According to r2SCAN meta-GGA, a (0 0 1)-oriented surface of orthorhombic CaLiSb (Pnma, orthorhombic) has a specific surface energy of 0.72 J/m².

At the Boltzmann equation in PET-MAD, on a structure that the potential relaxed and DFT didn't level, rhombohedral AlZnAsSe (R3m, rhombohedral) (temperature: 300, grain: 20) shows a direction-averaged lattice thermal conductivity at room temperature from the phonon BTE with a machine-learning interatomic potential of 19.05 W/mK, a phonon thermal conductivity in the direction of highest conductivity at room temperature from Boltzmann transport calculations with an ML potential of 20.04 W/mK, a Boltzmann-transport lattice thermal conductivity κl along the poorest-conducting direction at room temperature from a machine-learned force field of 17.06 W/mK, a lattice thermal conductivity anisotropy ratio κ_max/κ_min at room temperature (BTE, machine-learned potential) of 1.18, an orientation-averaged phonon thermal conductivity at room temperature excluding phonon-isotope scattering (BTE with MLIP force constants) of 19.81 W/mK and a phonon ⟨Γ/ω⟩ at room temperature (MLIP, BTE) of 0.69 %.